DFT results

a model fitted to full electron-phonon transport (PBEsol, on bands fitted to HSE06's, with spin-orbit coupling) run on chalcopyrite CuAlS2 finished: maximum p-type power factor = 10 μW/(cm K²)